DFT results

Within HSE06, the Br_{Sb} defect in Al8SbAs7 (F-43m) (ordered alloy) is found to have a shortest Br–Al bond length, q = +2 of 2.70 Å, a Br displacement from the ideal lattice site, charge state +2 of 0.03 Å, a shortest Br–Al bond length, q = 0 of 2.62 Å and a Br displacement from the ideal lattice site, charge state 0 of 0.13 Å.